Simulation summary

r2SCAN+D4+SOC gives the (100) surface of BaGa (space group I4/mmm) (d_slab = 14.6 Å) a work function φ of 3.13 eV.
HSE06 gives a Se dopant on a Cl site (Se_Cl) in a sheet of CaZnAsCl (1/8 substitution) (remark: doubtful) a work function φ of 5.39 eV.
vdW-DF3-opt2 gives a (10-10)-oriented film of Sc3Pt2 (thickness ≈ 12 Å, Ag substituted for the outermost Pt) a work function φ of 4.01 eV.
MS1 predicts that the (010) surface of Mo2Si3C5 (space group Imm2) (d_slab = 15.3 Å) has a work function φ of 4.95 eV.